Computed values

formula	symmetry	case	functional	mean distance to the nearest neighbour [Å]	distance between the film's outermost nuclei [Å]	shortest distance between two atoms [Å]
cubic CmAs (001)	Fm-3m, cubic	11.6 Å thick film	DFT (PBEsol)	2.879	8.843	2.848
orthorhombic Co$_2$La$_2$Mg (010)	Immm, orthorhombic	8.6 Å thick film	r2SCAN meta-GGA	2.531	7.084	2.157